According to DFT (LDA), a bilayer of H-WSeTe (Se-W-Te from the bottom) on H-WSeTe (Te-W-Se from the bottom) in AbA AcA stacking (sites lettered from the bottom, anions in capitals) (remark: not checked against measurements) has an energy relative to AbA BaB stacking of 78.09 meV per unit cell and a van der Waals gap (distance between facing atomic planes) of 3.730 angstrom.